Computed values

| compound | space group | functional | remark | energy of mixing from WC and NbC in the P-6m2 structure [meV/atom] |
|---|---|---|---|---|
| NbWC$_2$ | Imm2 | HSE12 | doubtful: it includes the strain energy of another functional's geometry | 26.58 |
| Nb3WC4 | Fmm2 | BEEF-vdW | doubtful: it includes the strain energy of another functional's geometry | 8.253 |